Calculated properties

- CrMn3Ir12 [P4/mmm]: r2SCAN heat of formation -0.24 eV/atom
- LaPd3PtB [No. 191]: r2SCAN heat of formation -0.71 eV/atom
- LaCuNb2O7Cl [P4/mmm]: r²SCAN+U heat of formation -2.75 eV/atom
- K4La3UTe8 [No. 166]: r²SCAN+rVV10 heat of formation -1.62 eV/atom
- Ba3Pd7B2 [R-3m]: r2SCAN heat of formation -0.54 eV/atom
- CoPtZnAl [No. 216]: r2SCAN heat of formation -0.59 eV/atom
- MnPd6Pt [No. 225]: r2SCAN heat of formation -0.22 eV/atom
- MoPd2Ge3 [No. 26]: r2SCAN heat of formation -0.32 eV/atom
- CaMg2Au6 [No. 71]: r2SCAN heat of formation -0.49 eV/atom
- ordered BaIn2.5Ga1.5 [No. 115]: r2SCAN heat of formation -0.49 eV/atom
- indium monosulfide (InS) [No. 160]: r2SCAN heat of formation -0.61 eV/atom [lab value: InS (Pnnm): formation enthalpy = -33 kcal/mol (298 K)]
- Te2Se [No. 63]: r²SCAN+rVV10 heat of formation 0.07 eV/atom